Calculated properties

Q: What does r2SCAN give for cubic RhTlRb2F6 (Fm-3m, No. 225)?
A: The energy separation ΔE to the next valence band is 0.00 eV.